{"compound": "KTl2BiBr6", "space_group": "R3", "method": "r2SCAN+rVV10", "energy separation ΔE to the next valence band [eV]": 0.09}
{"compound": "LuScCCl2", "space_group": "P3m1", "method": "r2SCAN+rVV10", "energy separation ΔE to the next valence band [eV]": 0.00}
{"compound": "Ba₃NdInS₆", "space_group": "R-3c", "method": "r2SCAN+rVV10", "energy separation ΔE to the next valence band [eV]": 0.00}
{"compound": "In₂Ga₄O₉", "space_group": "P-3c1", "method": "r2SCAN meta-GGA", "energy separation ΔE to the next valence band [eV]": 0.00}
{"compound": "Mg₂HgSe₃", "space_group": "Cc", "method": "r2SCAN+rVV10", "energy separation ΔE to the next valence band [eV]": 0.01}
{"compound": "caesium tetrabromocadmate", "space_group": "Pnma", "method": "r2SCAN+rVV10", "energy separation ΔE to the next valence band [eV]": 0.00}
{"compound": "C2H18N18", "space_group": "P-1", "method": "r2SCAN+rVV10", "energy separation ΔE to the next valence band [eV]": 0.00}
{"compound": "Li₅AlS₄", "space_group": "P2₁/m", "method": "r2SCAN meta-GGA", "energy separation ΔE to the next valence band [eV]": 0.09}
{"compound": "Y₂MgZrO₆", "space_group": "P2₁/c", "method": "r2SCAN meta-GGA", "energy separation ΔE to the next valence band [eV]": 0.04}
{"compound": "Rb₂SrI₃Br", "space_group": "Immm", "method": "r2SCAN+rVV10", "energy separation ΔE to the next valence band [eV]": 0.00}
{"compound": "K2PbO3", "space_group": "Pnma", "method": "r2SCAN meta-GGA", "energy separation ΔE to the next valence band [eV]": 0.00}
{"compound": "SrTeS₃", "space_group": "Pna2₁", "method": "r2SCAN+rVV10", "energy separation ΔE to the next valence band [eV]": 0.34}
{"compound": "Rb2NaIrO6", "space_group": "Fm-3m", "method": "r2SCAN meta-GGA", "energy separation ΔE to the next valence band [eV]": 0.00}
{"compound": "Ba3LaInS6", "space_group": "R-3c", "method": "r2SCAN+rVV10", "energy separation ΔE to the next valence band [eV]": 0.00}
{"compound": "NaAg₅Br₆", "space_group": "C2/m", "method": "r2SCAN+rVV10", "energy separation ΔE to the next valence band [eV]": 0.00}
{"compound": "RbAuC2", "space_group": "P4/mmm", "method": "r2SCAN meta-GGA", "energy separation ΔE to the next valence band [eV]": 0.00}
{"compound": "CsBiZnF₆", "space_group": "P-31c", "method": "r2SCAN meta-GGA", "energy separation ΔE to the next valence band [eV]": 0.00}
{"compound": "Sr3GeBr2", "space_group": "Immm", "method": "r2SCAN+rVV10", "energy separation ΔE to the next valence band [eV]": 0.64}
{"compound": "NbO2F", "space_group": "P-1", "method": "r2SCAN meta-GGA", "energy separation ΔE to the next valence band [eV]": 0.18}
{"compound": "Na₃YBi₂Se₆", "space_group": "C2/m", "method": "r2SCAN+rVV10", "energy separation ΔE to the next valence band [eV]": 0.46}
{"compound": "PtSe₂O₅", "space_group": "C2/c", "method": "r2SCAN+rVV10", "energy separation ΔE to the next valence band [eV]": 0.53}
{"compound": "Na2ThF6", "space_group": "P321", "method": "r2SCAN meta-GGA", "energy separation ΔE to the next valence band [eV]": 0.00}
{"compound": "C₁₄H₁₃BrO₄", "space_group": "P-1", "method": "r2SCAN+rVV10", "energy separation ΔE to the next valence band [eV]": 0.00}
{"compound": "Ho₂CF₂", "space_group": "P-3m1", "method": "r2SCAN meta-GGA", "energy separation ΔE to the next valence band [eV]": 0.00}